DFT results

the reaction CH3CHC(O)CHC* + O* → CH2CHC(O)CHC* + OH* on Ru(0001) by rev-vdW-DF2 (remark: this method missed its lab check) → energy barrier measured from the isolated adsorbed reactants 1.46 eV
Si DB with Si_2O backbonding near the interface of HfO2/SiO2/Si(001), 0.6 Å into the Si from interface 1, the upper (001) face of Si against SiO2, total charge 0, reaction: Si-H + H2O → Si-OH + H2 by RPBE (remark: one path at one site in one model; not checked against measurements) → ΔEIS relative to a lone neutral passivated DB and H2O gas -0.98 eV, transition-state energy relative to the isolated neutral passivated site and gas-phase H2O 2.12 eV
anatase-phase TiO2 in which 2 Ga and 2 Ta replace Ti atoms in a cell of 8 formula units, lowest arrangement found, stress-free, space group C2/m, the ideal anatase cell's axes a ≤ b by LDA (remark: the same calculation in PBEsol on the r2SCAN+rVV10 structure missed its lab check) → optical dielectric constant along the a axis 5.73, ε∞ (E ∥ b) 5.56, optical permittivity ε∞ along c 5.27
WF6 on α-cristobalite SiO2(101) with 4.9 single silanols per nm², coverage 0.61 per nm², intact by HSE06-D3//r²SCAN+rVV10 (remark: the same calculation in r2SCAN+rVV10 missed its lab check) → adsorption energy (negative if bound) -0.40 eV
gas-phase reaction BEt3 → BEt2 + Et by a collision-limit estimate on ωB97M-V//PBE0-D3(BJ) (remark: not checked against measurements) → log10 of an upper bound on the high-pressure rate constant in s⁻¹ at 200 °C -25.8, log10 of an upper bound on the high-pressure rate constant in s⁻¹ at 300 °C -17.7, log10 of an upper bound on the high-pressure rate constant in s⁻¹ at 400 °C -11.9
the gas-phase dissociative electron attachment e⁻ + TeMe(SH) → Te(SH) + CH3⁻ by B2GP-PLYP-D3(BJ)//ωB97X-D3(BJ) (remark: not checked against measurements) → thermochemical threshold at 0 K 2.17 eV
t-phase Hf0.5Zr0.5O2 (P42/nmc) with 6.25% Sc (cation-site basis) and 1.56% compensating O vacancies (O-site basis), clamped to the polar phase's (111) plane at -3% biaxial strain, in its own lowest orientation, one quasi-random Hf15Zr15Sc2O63 cell by PBEsol (remark: not checked against measurements; the tetragonal cell is distorted, and is tetragonal only on average) → shortest pseudocubic lattice parameter 5.112 Å, bpc (apc ≤ bpc ≤ cpc) 5.119 Å, max(apc, bpc, cpc) 5.245 Å
zincblende GaAs, K_Ga center by DD-RSH-CAM (remark: not converged with the cell's size; spin-orbit coupling matters here, and is left out; a charge may not be stable) → E(-1/0) - E_VBM 0.59 eV, E_CBM - E(-1/0) 0.98 eV